{"formula": "cubic NbRu₂Al", "sg": "Fm3̄m", "xc": "hybrid DFT (HSE06)", "lowest zone-centre optic mode frequency (negative when imaginary) [cm^-1]": 210.4}